DFT results

Calculations on BaNiNpS3 in Cmcm with DFT-r2SCAN yield a DOS effective mass m_d* of the conduction band of 0.45 m_0, an effective DOS N_c (T = 300 K) of 7.7e+18 cm^-3, an energy separation to the next conduction band of the same spin of 0.47 eV, an energy separation to the opposite-spin conduction band minimum of 0.73 eV, an effective hole mass of 3.4 m_0 and a density-of-states mass m_d* for holes of 3.1 m_0.

Calculations on KMo2(P2O7)2 in P-1 with r²SCAN+U yield a DOS effective mass m_d* of the conduction band of 7.5 m_0, an effective DOS N_c (T = 300 K) of 5.1e+20 cm^-3, an energy separation to the next conduction band of the same spin of 1.14 eV, an effective hole mass of 7.9 m_0, a density-of-states mass m_d* for holes of 6.8 m_0 and a VB effective density of states at 300 K of 4.5e+20 cm^-3.